Calculated properties

Task: estimate the HSE06 ΔSCF on r2SCAN+rVV10 geometries result for an F atom (bonded to W; accepting an H bond from O; one of 4 alike) of intact adsorbed WOF4 on hydroxylated (0001) surface of α-Al2O3 with a bridging OH density of 15.3 nm⁻² (at a coverage of 0.73/nm²) (remark: its lab check passed, but had no case like this; less sure, as electrons probably drifted into a level that the hole pulls down).
Answer: F 1s core ionization energy (relative to the vacuum level of the surface with no adsorbate, calibrated using one experimental peak) 690.86 eV